First-principles data

1. CaAg2GaAl (space group Imm2): DFT-r2SCAN wavelength (dip in reflectance) 620 nm, reflectance (dip in reflectance) 62 %
2. Bi2 P1 Sc2 Sr2 (space group I4/mmm, tetragonal): r2SCAN+rVV10 interband ε2 (3 eV) 12, interband ε2 (5 eV) 6.4
3. Al1 Co1 Fe1 Mn1 (space group F-43m, cubic): DFT-r2SCAN unscreened plasma energy of free electrons 3.30 eV, lowest plasmon 16.60 eV, sunlight absorbed by an opaque piece 46 %, daylight through a 10 nm film 17 %, mean interband ε2 from 800 to 2500 nm 20
4. C12H30N2O14 (space group P-1): r2SCAN+rVV10 shear modulus 5.4 GPa, Young's modulus 14.1 GPa, Poisson ratio 0.31, density 1.51 g/cm³, hydrostatic bulk modulus 12.0 GPa, universal anisotropy index 1.4
5. Ba1 H6 La1 Mn1 (space group F-43m, cubic): DFT-HSE06 calculated band gap 1.70 eV
6. Ge4 Pd3 Sn1 Sr2 (space group P-4m2, tetragonal): DFT-r2SCAN permittivity at 633 nm (ε1) -5.7, permittivity at 633 nm (ε2) 16
7. C4H11GaN2S2 (space group P2_1/c, monoclinic): r2SCAN + SOC valence spin splitting 0.00 meV, valence spin splitting coefficient α 0.00 eV Å, conduction spin splitting 0.00 meV, conduction spin splitting coefficient α 0.00 eV Å
8. C15H13Cl2N5Zn (space group C2/c, monoclinic): r2SCAN+rVV10 shifted to the HSE06 gap refractive index at long wavelengths 1.87, electronic permittivity 3.51, refractive index at 589 nm 1.96, birefringence at long wavelengths 0.391, birefringence at 589 nm 0.479, Abbe number 12
9. Ir7 P4 Sc3 (space group C2/m, monoclinic): DFT-r2SCAN volume 14.9 Å³/atom
10. Ge2 Nb1 Ni9 (space group P4/mmm, tetragonal): DFT-r2SCAN plasma frequency 2.14 eV, rms Fermi velocity 2.37 ×10⁵ m/s, resistivity times mean free path 27.3 ×10⁻¹⁶ Ω m², lowest plasma frequency 1.16 eV, highest plasma frequency 2.49 eV, resistivity times mean free path along best axis 20.8 ×10⁻¹⁶ Ω m²
11. Al1 B2 Ni5 Zn2 (space group P4/mbm, tetragonal): DFT-r2SCAN mean Bader charge (Ni) -0.47 e, mean Bader charge (Zn) 0.54 e, mean Bader charge (Al) 1.78 e, mean Bader charge (B) -0.26 e
12. C10H19Cl2N5O2 (space group P2_1, monoclinic): r2SCAN+rVV10 mean Bader charge (C) 0.60 e, mean Bader charge (H) 0.24 e, mean Bader charge (O) -1.27 e, mean Bader charge (N) -1.30 e, mean Bader charge (Cl) -0.77 e
13. Bi1 O5 Si1 Y1 (space group Pbca, orthorhombic): DFT-r2SCAN electron density of states mass 1.9 m_e, effective density of conduction states at 300 K 6.6e+19 per cm³, distance to the next conduction band 0.00 eV, hole mass 9.2 m_e, hole density of states mass 11 m_e, effective density of valence states at 300 K 9.7e+20 per cm³
14. Ga4 Rh1 Ru3 (space group Pmmm, orthorhombic): DFT-r2SCAN shear modulus 101 GPa, Young's modulus 264 GPa, Poisson ratio 0.30, density 10.6 g/cm³, hydrostatic bulk modulus 223 GPa, universal anisotropy index 0.10
15. Br2 Cl1 In1 Sn1 (space group Imm2, orthorhombic): r2SCAN+rVV10 energy above hull 47 meV/atom, cohesive energy 2.96 eV/atom, density 4.89 g/cm³, formation energy with spin-orbit coupling -0.871 eV/atom
16. Au8AlGe2 (space group Immm): DFT-r2SCAN formation energy 0.01 eV/atom